The reaction Si2H6(g) + H* → SiH3* + SiH4(g) (exchange with a surface group; the molecule's Si atom gives one of its own H atoms to the leaving group, and takes the surface's) at a surface Si atom on H-covered Si(001)-2×1, strained by +3.0% in its plane (A = 2.51 nm² per surface cell) was studied in r2SCAN+rVV10, where its interatomic distance of the newly created Si-Si bond in the reaction product equals 2.34 Å and its d_Si-H (new bond, final state) equals 1.49 Å.